Calculated properties

formula, case, method, remark, energy of mixing from MoSeTe and MoSTe as such sheets [meV/atom]
ordered MoSe0.5S0.5Te, 2D form, PET-OMat-S (machine-learned potential), doubtful: the cell and its end members may not have kept one structure, -1.540